Computed values

1. Al0.25Ga0.75N/Si3N4 heterostructure formed on the polar surfaces of Al0.25Ga0.75N, N atom (bonded to 2 Si at 1.64 to 1.66 Å with an angle of 152°; 0.0 Å from the defect's centre; 3.5 Å into the amorphous Si3N4 from the interface at the N face (000-1) of Al0.25Ga0.75N) at an N dangling bond (backed by two Si) (charge -1; 3.5 Å into the amorphous Si3N4 from the interface at the N face (000-1) of Al0.25Ga0.75N) in a stack: HSE06 ΔSCF (remark: atoms' shifts narrowly missed their lab check; one small model of the interface; includes this model's interface dipole) ΔBE(N 1s) vs. the interior average of defect-free Al0.25Ga0.75N -2.22 eV
2. trigonal Ni2Al3 (P-3m1), calcium diffusing by the vacancy mechanism, replacing aluminum, with an aluminum-site vacancy as its partner: DFT (r2SCAN) Bader charge on Ca at the saddle point 1.21 e, Ca magnetic moment at the saddle point 0 μ_B, relaxation volume at the saddle point 9.8 Å³, minimum Ca-Ni distance at the transition state 2.52 Å, minimum Ca-Al distance at the transition state 2.81 Å
3. MgO (100) surface, no adsorbates, reaction Mg(SCH3)2* + 2 H* (on O) → Mg vacancy holding 2 H + Mg(SCH3)2(g) at a top Mg atom (originally bonded to 5 O), lateral cell area of 1.41 nm²: rev-vdW-DF2//r2SCAN+rVV10 (remark: not checked against measurements; a state may be metastable) energy to desorb the etch product 3.17 eV
4. amorphous HfO2 with one added Pd atom, charge state 0, averaged over cells: DFT (r2SCAN) (remark: not checked against measurements; a learned potential made the glass; may be too low, as a lower state was found) migration barrier over 10 Å from the lowest-energy site 2.43 eV
5. gas-phase protolysis Ir(EtCp)(CO)2 + HCl → IrCl(CO)2 + EtCpH, EtCpH: 1-ethylcyclopentadiene: ωB97X-D3(BJ) activation entropy ΔS‡ at 298 K and 1 bar for the singlet pathway from isolated reactants -147.2 J/(mol K), ZPVE term in the enthalpy barrier for the singlet channel with respect to infinitely separated reactants -2.1 kJ mol⁻¹
6. α-cristobalite SiO2(101) with 4.9 single silanols per nm², band of the Mg-O stretch of OH2 bonded to Mg (one mode per cell) at the reacting site before the step Mg-O-H* + Hf(NMe2)4 → Mg-O-Hf(NMe2)3* + HNMe2 (earlier: MgCp2 binds at O-H and loses Cp as CpH, then H2O replaces the grafted group's Cp with OH, releasing CpH), 1.6 nm² cell: DFT (PBEsol) (remark: such values missed their lab check in r2SCAN+rVV10; other bonds also changed, which the equation doesn't show; less sure, as it couples to atoms that were held) harmonic frequency 439 cm^-1
7. amorphous In-Ga-Zn-O (In:Ga:Zn = 1:4:1), In atom (bonded to 6 O; 3.66 Å from the defect) at an O vacancy (charge 0; the missing O was bonded to 2 Ga and 1 Zn; nearest metals Ga at 1.5 Å, Ga at 1.6 Å, Zn at 2.2 Å, Zn at 3.6 Å and Zn at 3.6 Å): DFT (r2SCAN) (remark: such values missed their lab check, which had only other elements; a learned potential made the glass) ¹¹⁵In nuclear quadrupole coupling constant (C_Q) -100 MHz, quadrupole asymmetry parameter η 0.89
8. the aqueous cleavage of the Si-C bond of Si(OSiH3)(OH)2-CH3 (a cluster model of a low-k organosilicate) by H3PO4, 3 further explicit waters, etchant at 1 mol/L, direct path with no adduct: PBE0-D3(BJ)/SMD//B3LYP-D4 (remark: this method missed its lab check) Gibbs free energy of association of the separated reactants into the reactant complex at 25 °C 6.6 kJ mol⁻¹, Gibbs energy barrier ΔG‡ from separated reactants, Si-O forming and Si-C breaking with 3 H transfers, 25 °C 175.9 kJ mol⁻¹, G(product complex) − G(separated reactants) at 25 °C -76.0 kJ mol⁻¹
9. zinc-blende InP (F-43m), C on P's site next to P on In's site, charge 0, spin 1/2, about Cs symmetry, nucleus: P with 1 P at 2.37 Å and 3 In at 2.60 to 2.67 Å, 3.8 Å from the atom with the most spin, mean of 2 alike: r2SCAN on HSE06 geometries atomic spin population (Voronoi partitioning) 0.086 electrons
10. Na on Ta's site in amorphous Ta39Al14N47, mean over sites: DFT (r2SCAN) (remark: a learned potential made the glass) q_Bader(Na) 0.80 e, V_Bader(Na) 6.8 Å³, magnetic moment per Na atom 0 μ_B, nearest-neighbour distance from Na 2.21 Å
11. SrTiO3 in the cubic Pm-3m structure with 6.25% of the Ti atoms replaced by Nb (1.0×10²¹ cm⁻³), periodic dopants in charge state q = 0, undoped lattice parameters from r2SCAN, w/o SOC: DFT (r2SCAN) (remark: not checked against measurements; forms that distort the whole host were lower) centroid of the Nb d resonance in the conduction band with respect to the VBM 4.82 eV, minimum energy E_min of the Nb d-derived band in the CB (vs. VBM) 4.80 eV, upper edge of the Nb d level in the conduction band relative to the VBM 4.84 eV, occupied fraction of the conduction-band niobium d level 0.0 %, Nb site-projected character of the CB-resonant Nb d state 32 %
12. amorphous Ga-Zn oxide (Ga:Zn = 1:5), Zn atom (bonded to 4 O; to 5 O without the defect; 3.94 Å from the defect) at an O vacancy holding one H (charge +1; as H on metal; the missing O was bonded to 2 Ga and 1 Zn; nearest metals Ga at 1.7 Å, Zn at 2.0 Å, Ga at 2.9 Å, Zn at 3.1 Å and Ga at 3.4 Å): HSE06 on r2SCAN geometries (remark: such values missed their lab check; a learned potential made the glass) QCC C_Q for Zn-67 -24.0 MHz